crystal; system; theory; remark; lower limit of log10 of the uptake rate on W(110) over that on Si3N4 (150 °C); upper limit of log10 of the uptake rate on W(110) over that on Si3N4 (150 °C)
bare W(110) versus amorphous Si3N4 with 4.3 NH2 and 4.3 NH per nm²; "initial uptake of trichloro(cyclopentadienyl)hafnium after the inhibitor bis(dimethylamino)dimethylsilane (100 Pa; a full layer wherever it stays), at 10 Pa precursor"; transition-state theory on optB88-vdW//r²SCAN+rVV10 (no better than guessing on published processes); "r2SCAN+rVV10 missed its lab check on sticking probabilities; first steps on ideal surfaces, not a film's selectivity; one patch of a glass that a learned potential made; the limits are for a further step that takes 1 s or no time; the slab has a lower form; this approach missed its lab check on selectivity; uptake on W(110) may be too high"; -16.3; -15.1